Computed values

rev-vdW-DF2 run on SnTi2Te6 (space group No. 162) finished: DOS within ~0.2 eV of EF = 0.662 states/eV per atom